bare ruthenium(0001), HfCl4 adsorbed on a full inhibitor layer of acetylacetone (enol) (bound by Hacac → C5H7O2* + ½ H2; 2.5 per nm²), less one molecule per cell,, 1.57 nm² cell, gas at 10 Pa
functional: transition-state theory on optB88-vdW//r²SCAN+rVV10
remark: not checked against measurements; with estimated vibrations
log10 of the equilibrium fractional coverage by the intact molecule, ignoring reactions (250 °C): -0.2

bare tungsten(110), WCl5 adsorbed, 1.13 nm² cell, gas at 10 Pa
functional: transition-state theory on optB88-vdW//r²SCAN+rVV10
remark: not checked against measurements; a lower, reacted state exists
log10 of the equilibrium fractional coverage by the intact molecule, ignoring reactions (250 °C): 0.0

amorphous Si<sub>2</sub>N<sub>2</sub>O (1.7 NH<sub>2</sub>/nm², 3.4 OH/nm², 3.4 NH/nm²), methylsilane adsorbed, 1.18 nm² cell, gas at 10 Pa
functional: transition-state theory on optB88-vdW//r²SCAN+rVV10
remark: not checked against measurements; one patch of a glass that a learned potential made; the slab has a lower form
log10 of the equilibrium fractional coverage by the intact molecule, ignoring reactions (250 °C): -7.0

bare Mo(110), MoCl5 adsorbed on a full inhibitor layer of benzaldehyde (bound by benzaldehyde → C7H5O* + ½ H2; 2.0 per nm²), 1.54 nm² cell, gas at 10 Pa
functional: transition-state theory on optB88-vdW//r²SCAN+rVV10
remark: not checked against measurements; with estimated vibrations
log10 of the equilibrium fractional coverage by the intact molecule, ignoring reactions (400 °C): 0.0

OH-terminated a-MoO<sub>3</sub> (4.1 OH/nm²) as a model for molybdenum native oxide, trichloro(cyclopentadienyl)hafnium adsorbed, 1.46 nm² cell, gas at 10 Pa
functional: transition-state theory on rev-vdW-DF2//r²SCAN+rVV10
remark: not checked against measurements; one patch of a glass that a learned potential made
log10 of the equilibrium fractional coverage by the intact molecule, ignoring reactions (250 °C): -6.1

bare Co(0001), bis(ethylcyclopentadienyl)ruthenium adsorbed on a full inhibitor layer of aniline (bound by aniline → C6H6N* + ½ H2; 2.0 per nm²), less one molecule per cell,, 1.47 nm² cell, gas at 10 Pa
functional: transition-state theory on rev-vdW-DF2//r²SCAN+rVV10
remark: not checked against measurements; with estimated vibrations
log10 of the equilibrium fractional coverage by the intact molecule, ignoring reactions (250 °C): -6.8

bare TiN(100), (1-ethyl-1,4-cyclohexadiene)(ethylbenzene)ruthenium adsorbed on a full inhibitor layer of 3-hexyne (bound by hexyne → C6H9* + ½ H2; 2.8 per nm²), less one molecule per cell,, 1.78 nm² cell, gas at 10 Pa
functional: transition-state theory on r²SCAN+rVV10
remark: not checked against measurements; with estimated vibrations
log10 of the equilibrium fractional coverage by the intact molecule, ignoring reactions (250 °C): -6.0

bare Cu(111), methoxytrimethylsilane adsorbed, 0.88 nm² cell, gas at 10 Pa
functional: transition-state theory on optB88-vdW//r²SCAN+rVV10
remark: not checked against measurements
log10 of the equilibrium fractional coverage by the intact molecule, ignoring reactions (250 °C): -7.8

a-Si<sub>3</sub>N<sub>4</sub> with an areal density of 4.3 per nm² for NH<sub>2</sub> and 4.3 per nm² for NH, (1-ethyl-1,4-cyclohexadiene)(ethylbenzene)ruthenium adsorbed on a full inhibitor layer of acetylacetone (enol) (bound by Hacac + NH2* → C5H7O2* + NH3; 3.4 per nm²), 1.16 nm² cell, gas at 10 Pa
functional: transition-state theory on optB88-vdW//r²SCAN+rVV10
remark: not checked against measurements; crowded by its periodic images; one patch of a glass that a learned potential made; the slab has a lower form; with estimated vibrations
log10 of the equilibrium fractional coverage by the intact molecule, ignoring reactions (250 °C): -4.4

a-Al<sub>2</sub>O<sub>3</sub> (7.2 OH/nm²), trimethylaluminium adsorbed on a full inhibitor layer of bis(dimethylamino)dimethylsilane (bound by SiMe2(NMe2)2 + H* → SiC4H12N* + C2H7N; 1.8 per nm²), 1.11 nm² cell, gas at 10 Pa
functional: transition-state theory on HSE06-D3(BJ)//r²SCAN+rVV10
remark: not checked against measurements; one patch of a glass that a learned potential made; the slab has a lower form; with estimated vibrations
log10 of the equilibrium fractional coverage by the intact molecule, ignoring reactions (250 °C): -0.1

methylated amorphous SiO2 (a model of SiOCH), with 2.8 Si-CH3 and 1.4 OH per nm², carrying the product of O-H* + RuCp2 → O-Ru(C5H5)* + CpH, H2 adsorbed, 1.45 nm² cell, gas at 10 Pa
functional: transition-state theory on r²SCAN+rVV10
remark: not checked against measurements; one patch of a glass that a learned potential made; the slab may have a lower form
log10 of the equilibrium fractional coverage by the intact molecule, ignoring reactions (250 °C): -6.2

amorphous HfO2 with 6.7 OH per nm², (diethylamino)trimethylsilane adsorbed, 1.19 nm² cell, gas at 10 Pa
functional: transition-state theory on optB88-vdW//r²SCAN+rVV10
remark: not checked against measurements; one patch of a glass that a learned potential made
log10 of the equilibrium fractional coverage by the intact molecule, ignoring reactions (250 °C): -4.4

amorphous TiO2 with 4.1 OH per nm², MoO2Cl2 adsorbed on a full inhibitor layer of butylphosphonic acid (bound by BuPO3H2 + OH* → PC4H10O3* + H2O; 3.4 per nm²), 1.46 nm² cell, gas at 10 Pa
functional: transition-state theory on HSE06-D3(BJ)//r²SCAN+rVV10
remark: not checked against measurements; one patch of a glass that a learned potential made; with estimated vibrations
log10 of the equilibrium fractional coverage by the intact molecule, ignoring reactions (400 °C): -8.6